First-principles data

Within ωB97X-D3(BJ), Ru(CH2CHCH2)2 + HCl → RuH(CH2CHCH2)2Cl (gas phase, oxidative addition) (remark: a species has a lower, rearranged form) is found to have a Hirshfeld charge on the Ru in the product of 0.40 e.